Calculated properties

DFT (PBE) run on Ba2YTi3O8 [P4/mmm] finished: a = 3.992 angstrom, c lattice constant = 11.55 angstrom, ρ_calc = 5.730 g/cm³, average nearest-neighbour interatomic distance = 2.141 angstrom
DFT (PBEsol) run on PtSeTe [P3m1], -1.2% uniaxial strain along [11-20] finished: a = 3.915 angstrom, c lattice constant = 4.962 angstrom, ρ_calc = 10.21 g/cm³, average nearest-neighbour interatomic distance = 2.592 angstrom, shortest Te–neighbor distance in the first coordination shell = 2.641 angstrom, longest Te–neighbour distance in the first coordination sphere = 2.648 angstrom
DFT (PBE) run on Y2Sc4AlN7 [Imm2], +1% uniaxial strain along [100] finished: a = 3.265 angstrom, unit-cell edge length b = 4.622 angstrom, c lattice constant = 22.66 angstrom, ρ_calc = 4.686 g/cm³, average nearest-neighbour interatomic distance = 2.247 angstrom, shortest N–neighbor distance in the first coordination shell = 2.151 angstrom
r2SCAN meta-GGA run on HgZn7SeTe7 [Pm], -1% uniaxial strain along [001] finished: a = 7.494 angstrom, unit-cell edge length b = 4.325 angstrom, c lattice constant = 14.06 angstrom, ρ_calc = 5.941 g/cm³, average nearest-neighbour interatomic distance = 2.614 angstrom, shortest Te–neighbor distance in the first coordination shell = 2.618 angstrom